GaIn2Y2N5 (R-3m), (10-10) in-plane biaxial strain of -0.75% / GGA-PBEsol / atomic volume: 12.5 Å³ per atom